Simulation summary

At the DFT (r2SCAN) level, Na₄Sc₃NpS₈ [R3̄m] shows a formation energy of -1.98 eV per atom.

According to DFT (r2SCAN), Ca2AlVO6 [C2/m] has a formation energy of -3.12 eV per atom.

At the r2SCAN+rVV10 level, C₆H₆N₂O₃ [P1̄] shows a formation energy of -0.41 eV per atom.

At the r2SCAN+rVV10 level, C₁₄H₁₅NO [P1̄] shows a formation energy of -0.11 eV per atom.

According to DFT (r2SCAN), KEuAsO₄ [P2₁/m] has a formation energy of -2.19 eV per atom.

At the DFT (r2SCAN) level, Mn₂FeGa [Fm3̄m] shows a formation energy of -0.09 eV per atom.

According to DFT (r2SCAN), Ba₂Cu(BO₃)₂ [C2/m] has a formation energy of -2.59 eV per atom.

According to DFT (r2SCAN), NaCaYCdF8 [I-4m2] has a formation energy of -3.68 eV per atom.

At the r2SCAN+U level, LuCrF₆ [Fm3̄m] shows a formation energy of -3.69 eV per atom.

According to DFT (r2SCAN), Sc₂Rh₃Sn [P3̄m1] has a formation energy of -0.97 eV per atom.

According to DFT (r2SCAN), La₂V₃Si₄ [P2₁/c] has a formation energy of -0.51 eV per atom.

At the r2SCAN+rVV10 level, α-ZrI₂ [P2₁/m] shows a formation energy of -1.05 eV per atom. In the lab, ZrI2 (phase not stated) shows a formation enthalpy of -259.41 kJ/mol (298 K).

According to r2SCAN+rVV10, CoPdTe4 [C2/m] has a formation energy of -0.26 eV per atom.

According to DFT (r2SCAN), LaIrGe2 [Cmcm] has a formation energy of -0.90 eV per atom.

At the r2SCAN+rVV10 level, C8H24InPSi2 [P-1] shows a formation energy of -0.20 eV per atom.

At the DFT (r2SCAN) level, ScMgIrCu [F-43m] shows a formation energy of -0.52 eV per atom.

At the r2SCAN+rVV10 level, Sr₄PS₂Cl [I4/mmm] shows a formation energy of -2.23 eV per atom.

According to DFT (r2SCAN), Cu₂RhSeS₂ [C2/m] has a formation energy of -0.31 eV per atom.

According to r2SCAN+U+rVV10, RbCo2RhCl8 [R-3] has a formation energy of -1.14 eV per atom.

At the DFT (r2SCAN) level, Na2CrHf2S6 [C2/m] shows a formation energy of -1.59 eV per atom.

At the DFT (r2SCAN) level, Sc₂PtGa [P4/mmm] shows a formation energy of -0.99 eV per atom.

At the DFT (r2SCAN) level, Cr₃PdB₃ [Cmcm] shows a formation energy of -0.19 eV per atom.

According to r2SCAN+rVV10, C₇H₇NO₅S [P1̄] has a formation energy of -0.32 eV per atom.

At the DFT (r2SCAN) level, La₂AuZn [Pmma] shows a formation energy of -0.59 eV per atom.